Simulation summary

DFT (PBEsol) run on CoPt2 [P-62m, hexagonal], substitutional Ni on the Pt site (Ni_Pt) (12-fold site), 1 out of 18 (remark: doubtful: the average over energy may be far from the value at the Fermi level itself, and can even change the other way) finished: spin polarization ratio near the Fermi energy = -52.06 %
r²SCAN+D3(BJ)-ATM run on YTaN2O [Pnma] finished: E_f = -2.2 eV atom⁻¹
r²SCAN-L run on NiAs-type aluminium phosphide [P6_3/mmc, hexagonal] finished: E_f = -0.4 eV atom⁻¹ [measured: AlP (F-43m): formation enthalpy -0.863 eV/atom (298 K)]
PBEsol+DMFT run on TaRuP [Pnma, orthorhombic], substitutional Ir on the Ru site (Ir_Ru), 1 out of 8 finished: largest long-lived d-shell local moment in the paramagnetic state = 0.066 μ_B, instantaneous d-shell moment (maximum over sites) = 1.462 μ_B
DFT (PBEsol) run on Au2Ga5, (001) slab, roughly 10 angstroms thick, using the ordered phase's crystallographic axes finished: DOS within ~0.2 eV of E_F = 0.331 states/eV per atom
PBEsol+DMFT run on L12 FePt3 [Pm-3m], Mg substituting for Fe, 1 in 8 (remark: not the ground state) finished: largest long-lived d-shell local moment in the paramagnetic state = 2.889 μ_B, instantaneous d-shell moment (maximum over sites) = 3.032 μ_B
r²SCANh run on AgNCO [P2_1/m, monoclinic], substitutional Ge on the N site (Ge_N), 1 out of 8 finished: theoretical largest energy gap near the Fermi level = 1.579 eV, theoretical energy gap between occupied and unoccupied states = 1.303 eV, total spin moment per cell = 1 μ_B, highest spin magnetic moment among all atomic sites = 0.086 μ_B
r²SCAN+SOC run on NbPd2Al3 [P4/mmm], (101) surface, 11.3 Å film finished: WF = 4.5 eV
DFT (r2SCAN) run on Ga3Al2N2SbP2 [Cm, monoclinic] finished: average volume per atom = 17 Å³ per atom
PBEsol+DMFT run on CoPt4Ni4 [I4/mmm, tetragonal], substitutional Ag on the Ni site (Ag_Ni), 1 out of 12 finished: largest long-lived d-shell local moment in the paramagnetic state = 1.419 μ_B, instantaneous d-shell moment (maximum over sites) = 1.828 μ_B
DFT (r2SCAN) run on Ti2Si [P31m, trigonal], neutral H in an interstitial position (H_i), 27-atom host supercell finished: largest atomic shift in the host crystal = 0.075 Å
BLYP run on Ca3IrAl3Si2, (10-10) slab, slab thickness of about 12 Å, indexed in the ordered cell, Ca atoms nearest the surface replaced with Mg finished: DOS within ~0.2 eV of E_F = 0.482 states/eV per atom
DFT (r2SCAN) run on Co3NiCu3 [Fmm2, orthorhombic] finished: average volume per atom = 11 Å³ per atom
optB88-vdW run on BaAu2Ga2 [P4/nmm, tetragonal], substitutional In on the Ga site (In_Ga) (4-fold site), 1 out of 16 (remark: doubtful: it includes the strain energy of another functional's geometry) finished: substitution energy = 0.2 eV
HLE17 run on CsAcS2 [R-3m, rhombohedral], (11-20) surface, film 8.9 angstroms in thickness finished: theoretical smallest direct gap = 3.196 eV
DFT (PBEsol) run on Pd2CuAl [I4/mmm], Fe substituting for Pd, 25% Fe finished: DOS within ~0.4 eV of E_F = 0.554 states/eV per atom, spin polarization ratio near the Fermi energy = -50.54 %, total spin moment per cell = 2.052 μ_B, highest spin magnetic moment among all atomic sites = 2.226 μ_B
optB88-vdW run on thortveitite-type scandium pyrogermanate finished: theoretical largest energy gap near the Fermi level = 4.481 eV, theoretical energy gap between occupied and unoccupied states = 4.481 eV
DFT-LDA run on CaAl2Se4, (100) slab, slab thickness of about 7 Å, indexed in the ordered cell, Se atoms nearest the surface replaced with S finished: conduction band minimum below the vacuum level = 3.5 eV
DFT (PBEsol) run on Mn3Ir [Pm-3m, cubic], neutral Mn-on-Ir antisite (Mn_Ir), Mn-rich environment, 32 atoms per supercell finished: defect formation enthalpy ΔH_f = 0.2 eV
r²SCAN+D4 run on cubic zinc peroxide, substitutional Cu on the Zn site (Cu_Zn), 1 out of 16 finished: total spin moment per cell = 1 μ_B, highest spin magnetic moment among all atomic sites = 0.601 μ_B
HSE12s run on TiWPt2Si4 [P4/mmm, tetragonal] finished: DOS within ~0.4 eV of E_F = 0.377 states/eV per atom
MACE-MPA-0 (machine-learned potential) run on LaRuGe3 [I4mm, tetragonal], (100) surface, film 8.8 angstroms in thickness finished: specific surface energy = 1.0 J/m^2
DFT (PBEsol) run on Ta2CoIrGe2 [Cmm2] finished: mixing energy relative to TaCoGe and TaIrGe in the P-43m structure = 17.81 meV atom⁻¹
hybrid DFT (HSE06) run on SrAu2Ga2Sn, (11-20) slab, about 9 Å thick, with silver in place of the outermost gold (remark: doubtful) finished: DOS within ~0.2 eV of E_F = 0.295 states/eV per atom